Simulation summary

HSE06 hybrid DFT gives rhombohedral Pb4SSe2Te (space group R3m) (remark: doubtful) a hole effective mass (harmonic mean over directions) of 0.135 m₀. r²SCAN+D3(BJ) gives demicheleite-(I) (bismuth thioiodide) (space group Pnma) a hole effective mass (harmonic mean over directions) of 1.007 m₀. vdW-DF2 predicts that tetragonal AISe (space group P42/m) (uniaxial strain ∥ [100]: +1%) has a hole effective mass (harmonic mean over directions) of 1.408 m₀. r²SCAN+D3(BJ) predicts that C2I4O2Pt2 (space group C2/c) (-2.25% biaxial strain in the (001) plane) (remark: doubtful) has a hole effective mass (harmonic mean over directions) of 2.310 m₀. r²SCAN+D3(BJ)-ATM gives monoclinic H8NC3Cl (space group P21/c) (uniaxial strain ∥ [010]: +2.4%) a hole effective mass (harmonic mean over directions) of 2.929 m₀, a strain energy of 0.283 meV per atom and a σ (uniaxial, tension positive) of 0.314 GPa. mTASK gives β-krypton(II) fluoride (under 3 GPa pressure) a hole effective mass (harmonic mean over directions) of 1.874 m₀. DFT (PBEsol) gives trigonal InAlPAs (space group P3m1) a hole effective mass (harmonic mean over directions) of 0.226 m₀, a Voigt–Reuss–Hill shear modulus of 34.19 GPa, an E_Hill of 88.08 GPa, a C11 of 119.1 GPa and a C12 of 49.72 GPa. BLYP+D3(BJ) gives tetragonal Li4Sr4Bi3Sb (space group I4mm) (remark: doubtful) a hole effective mass (harmonic mean over directions) of 0.201 m₀. rVV10 predicts that monoclinic C6H3Cl3 (space group C2/c) (-0.8% (001) biaxial strain) has a hole effective mass (harmonic mean over directions) of 1.788 m₀, a strain energy of 0.151 meV per atom and an average in-plane stress (tensile positive) of -0.226 GPa. optB88-vdW gives orthorhombic Cd2Mg3S3Se2 (space group Imm2) (-1.6% (010) biaxial strain) a hole effective mass (harmonic mean over directions) of 0.505 m₀. r2SCAN meta-GGA gives monoclinic GaBr2I (space group C2/m) (under 6 GPa pressure) a hole effective mass (harmonic mean over directions) of 1.048 m₀. optB88-vdW gives monoclinic C6H18BGaO (space group P21/c) (under 0.5 GPa pressure) a hole effective mass (harmonic mean over directions) of 3.897 m₀. DFT-LDA predicts that tetragonal barium chromate(VI) (space group I41/a) (under 5 GPa pressure) has a hole effective mass (harmonic mean over directions) of 2.170 m₀. DFT (PBEsol) gives CuAlTe2 (space group I-42d) (-1.6% uniaxial strain along [100]) a hole effective mass (harmonic mean over directions) of 0.238 m₀, a strain energy of 0.990 meV per atom and a σ (uniaxial, tension positive) of -0.703 GPa. r2SCAN meta-GGA predicts that rhombohedral SnGeSc4Se8 (space group R3m) has a hole effective mass (harmonic mean over directions) of 0.767 m₀. As measured, unstrained CdAs2 (tetragonal, I4122) has a hole mass of 0.346 m_e (single crystal, transverse, cyclotron resonance). HLE17 gives tetragonal cadmium diarsenide (space group I4122) ((100) plane strained biaxially by +1.6%, remaining dimensions unchanged) (remark: doubtful) a hole effective mass (harmonic mean over directions) of 0.293 m₀. DFT (PBEsol) predicts that Sr4SO3 (space group P-43m) (remark: doubtful) has a hole effective mass (harmonic mean over directions) of 3.106 m₀. WC gives La2CdS4 (space group Fd-3m) (remark: doubtful) a hole effective mass (harmonic mean over directions) of 0.778 m₀. DFT (PBEsol) gives monoclinic Pb2MgSTeSe (space group Cm) a hole effective mass (harmonic mean over directions) of 0.264 m₀, a Voigt–Reuss–Hill shear modulus of 22.84 GPa, an E_Hill of 59.27 GPa, a Poisson's ratio (Voigt–Reuss–Hill average) of 0.298 and a speed of sound (longitudinal, polycrystalline) of 3.358 km s⁻¹. rVV10 predicts that triclinic C6H14As4O4Te2 (space group P-1) has a hole effective mass (harmonic mean over directions) of 1.473 m₀, a Voigt–Reuss–Hill shear modulus of 2.97 GPa, an E_Hill of 7.95 GPa and a Poisson's ratio (Voigt–Reuss–Hill average) of 0.340. TASK gives tetragonal NaLiRaSnS4 (space group I-4) (remark: doubtful) a hole effective mass (harmonic mean over directions) of 1.666 m₀. DFT-LDA gives Ba2Bi2O5 (space group P21/c) (+1.5% uniaxial strain along [010], other dimensions held) a hole effective mass (harmonic mean over directions) of 1.455 m₀. SG4 gives zinc metasilicate ilmenite (+1% (10-10) biaxial strain) (remark: doubtful) a hole effective mass (harmonic mean over directions) of 1.917 m₀. r²SCAN+D3(BJ) gives C22H12S2 (space group P21) (+4.5% shear strain between [010] and [100]) (remark: doubtful: this method may have relaxed the cell to another structure than the given one) a hole effective mass (harmonic mean over directions) of 2.268 m₀. r2SCAN meta-GGA predicts that tetragonal Sr3NiN2O (space group P4/mmm) (+0.75% (001) biaxial strain) has a hole effective mass (harmonic mean over directions) of 0.977 m₀, a maximum local spin moment of 1.067 μ_B, a strain energy of 0.907 meV per atom and an average in-plane stress (tensile positive) of 1.222 GPa. r²SCAN+D3(BJ) gives TiPt2Se6 (space group C2/m) a hole effective mass (harmonic mean over directions) of 0.668 m₀. Experimentally, unstrained CdSe (P63mc) has a hole mass of 0.6 m_e (density-of-states). r2SCAN meta-GGA predicts that sphalerite-type cadmium(II) selenide (+2.4% (110) biaxial strain) has a hole effective mass (harmonic mean over directions) of 0.227 m₀, a strain energy of 7.506 meV per atom and an average in-plane stress (tensile positive) of 1.868 GPa. r2SCAN meta-GGA predicts that monoclinic Cu2ZnGa2S5 (space group Cm) (+2.4% (010) biaxial strain) has a hole effective mass (harmonic mean over directions) of 0.829 m₀ and an average in-plane stress (tensile positive) of 3.643 GPa. rev-vdW-DF2 predicts that orthorhombic tin dibromide (space group Pnma) (uniaxial strain ∥ [001]: -1.5%) (remark: doubtful) has a hole effective mass (harmonic mean over directions) of 0.794 m₀. GLLB-SC gives orthorhombic BaCaCdP2 (space group Cmc21) (constrained to the BaCaZnP2 lattice) a hole effective mass (harmonic mean over directions) of 0.373 m₀. r2SCAN meta-GGA gives SrInCuS2Se (space group Cmcm) (remark: doubtful) a hole effective mass (harmonic mean over directions) of 1.182 m₀. r²SCAN+rVV10+SOC gives K2Li2HfS4 (space group C2/m) (+3.38% shear strain between [010] and [001]) (remark: doubtful) a hole effective mass (harmonic mean over directions) of 0.758 m₀.